DFT results

| Compound | Space group | System | Functional | Strain component in the direction normal to (0001) [%] |
|---|---|---|---|---|
| Sb4MnSe8 | R-3m | biaxial ε∥ = +2.4%, (0001) plane | DFT (PBEsol) | -2.154 |
| Al6Te2Se3S | P3m1 | +2% biaxial strain in the (0001) plane | HSE06+D3 | -1.058 |